Computed values

thermal ALD of TiSi2 on Si-terminated C54-TiSi2(111) from TiBr4, then SiHCl3, then H2, doses: 10 Pa for 2 s then 100 Pa for 10 s then 100 Pa for 10 s, with 5 s purges
functional: a mean-field microkinetic model on optB88-vdW//rev-vdW-DF2 (worse than guessing on published processes)
remark: this model missed its lab check; saturation is unsure, as dense layers rebuild the surface; etching; that may be false, as this functional puts deposition too far uphill; the amount may depend on the film's assumed reach
net Si deposition per ALD cycle at 300 °C: -10 atoms/nm²
net Ti deposition per ALD cycle at 300 °C: -5.0 atoms/nm²
net Si deposition per ALD cycle at 400 °C: -10 atoms/nm²
net Ti deposition per ALD cycle at 400 °C: -5.0 atoms/nm²

4H-SiC (P63mc), F on C's site next to P on C's site, 4H polytype, charge 0, C1 symmetry
functional: HSE06 at r2SCAN's lattice
remark: the structure may be metastable in r2SCAN
F-Si bond distance at the defect site: 1.596 Å

interstitial H in a non-crystalline In-Ga-Zn mixed oxide (In:Ga:Zn = 3:2:1 by moles of metal), 174-atom sample no. 3, Fermi level at the conduction band minimum, against ½H2
functional: DD-PBE0
remark: a learned potential made the glass; not checked against measurements; includes a lasting rearrangement of the glass
formation energy of a hydroxyl with two nearby trapped electrons at the most stable site in charge state -1: 0.30 eV

intermetallic CuAl2 (I4/mcm), Cu randomly substituted for Al, 11.9 per 100 lattice sites, or 18% of the Al sites
functional: r2SCAN on PBEsol geometries
remark: the lattice partly rebuilt itself on relaxing; a cell changed shape, which a film might not allow
N(EF): 0.31 states/(eV atom)